Calculated properties

Calculations on HfTiN (Cmmm, #65) with r2SCAN meta-GGA yield an average volume of hafnium atoms by Bader partitioning of 17.5 Å3, an average volume of titanium atoms by Bader partitioning of 12.0 Å3 and an average volume of nitrogen atoms by Bader partitioning of 11.9 Å3.

With r2SCAN meta-GGA, we obtain for HfPd2Pt (Cmcm) an imaginary part of the interband dielectric function at 3 eV of 22 and an imaginary part of the interband dielectric function at 5 eV of 10.

With HSE06 hybrid DFT, we obtain for Cs2MnTiS4 (Fddd, #70) a calculated direct gap Eg^dir of 2.78 eV.

Calculations on AgScSnS3 (Pnma, #62) with r2SCAN meta-GGA yield a Vzz(Sn) of -16.0 ×10²¹ V/m² and an asymmetry parameter of the electric field gradient at Sn of 0.30.

Calculations on luzonite-type InGa3N4 with r2SCAN meta-GGA yield a bulk modulus of 179 GPa.

With r2SCAN meta-GGA, we obtain for Ca2Ag6Sn (C2/m, #12) a smallest silver–silver separation d_min of 2.76 Å, a minimum Ag–Sn interatomic distance of 2.76 Å and a minimum Ca–Ag interatomic distance of 3.17 Å.

With r2SCAN meta-GGA, we obtain for YCuSn (P63/mmc) an imaginary part of the interband dielectric function at 3 eV of 9.3 and an imaginary part of the interband dielectric function at 5 eV of 9.5.

Calculations on Y2Ir3Ga (R-3m, #166) with r2SCAN meta-GGA yield a formation energy from the elements of -0.90 eV per atom.